With r²SCAN-D4//ωB97X-D3(BJ), we obtain for gaseous B(CF3) (name: (trifluoromethyl)boron) (remark: not checked against measurements) a vertical electron affinity of 1.13 eV, an adiabatic electron affinity of 1.40 eV and an anion vertical detachment energy of 1.55 eV.

Calculations on F on O's site next to interstitial H in monoclinic HfO2 (P21/c) (charge +1, spin 1/2, on the O site with 3 Hf at a mean 2.08 Å, about C1 symmetry, nucleus: H with 1 O at 0.98 Å and 1 Hf at 2.34 Å, part of the defect, 2.34 Å from the atom with the most spin) with HSE (remark: this charge is never the stable one) yield a principal ¹H hyperfine value (smallest in size) of 3.46 MHz, a principal ¹H hyperfine value (middle in size) of 4.52 MHz and a principal ¹H hyperfine value (largest in size) of 10.3 MHz.

With r²SCAN+rVV10, we obtain for Ni at the Pd site of monolayer PdS₂ in the pentagonal phase (free-standing) a most stable charge with Fermi level in mid gap of 0.00 e.

Calculations on the reaction O-H* + Hf(NMe2)4 → O-Hf(NMe2)3* + HNMe2 (Hf(NMe2)4 = tetrakis(dimethylamido)hafnium) at a full inhibitor layer of ethanol (bound by EtOH + OH* → C2H5O* + H2O; 5.6 per nm²), less one molecule per cell, on Cu₂O(100) with 5.6 bridging OH per 100 Å² (model for the native oxide on copper) (1.43 nm² cell) with HSE06-D3(BJ)//r²SCAN+rVV10 (remark: not checked against measurements) yield a transition-state energy (relative to the separated reactants) of 0.45 eV, an activation barrier (from the adsorbed state) of 1.18 eV, a reaction energy (from the separated reactants to the adsorbed products) of -0.10 eV and a reaction energy (from the separated reactants to the separated products) of -0.39 eV.